{"compound": "B2C2Y", "space_group": "I4/mcm", "system": "(101) surface, t_film = 10.6 Å", "method": "r2SCAN+D3(BJ)", "density of states within about 0.2 eV of the Fermi level [states/eV per atom]": 0.183}
{"compound": "Al2B6Mg", "space_group": "P6/mmm", "system": "(10-10) surface, t_film = 13.6 Å", "method": "r2SCAN", "remark": "doubtful", "work function [eV]": 5.13}
{"compound": "AlBa4Ca8Pb3", "space_group": "Cm", "method": "PET-OMat-S (machine-learned potential)", "formation energy [eV/atom]": -0.32}
{"compound": "Bi3Mg4Rb", "space_group": "P4/mmm", "system": "neutral interstitial Mg (Mg_i), 32-atom supercell, elemental reference states", "method": "r2SCAN", "remark": "doubtful", "formation energy [eV]": 1.44}
{"compound": "IrRh5Al6", "space_group": "C2/m", "system": "Ge substituting for Al (next to 2 Ir and 6 Rh), 1 in 18", "method": "r2SCAN+SOC", "density of states within about 0.4 eV of the Fermi level [states/eV per atom]": 0.369}
{"compound": "B2U", "space_group": "P6/mmm", "system": "(10-11) surface, t_film = 11.0 Å", "method": "r2SCAN+D4+SOC", "density of states within about 0.2 eV of the Fermi level [states/eV per atom]": 1.141}
{"compound": "ordered In0.625Al0.375Sb", "space_group": "Cm", "method": "r2SCAN", "lattice constant a [Å]": 7.854, "lattice constant b [Å]": 4.534, "lattice constant c [Å]": 29.75}
{"compound": "CdF6LiRb2", "space_group": "Fm-3m", "system": "neutral Li-on-Cd antisite (LiCd), 40-atom supercell, elemental reference states", "method": "PBEsol", "formation energy [eV]": 1.73}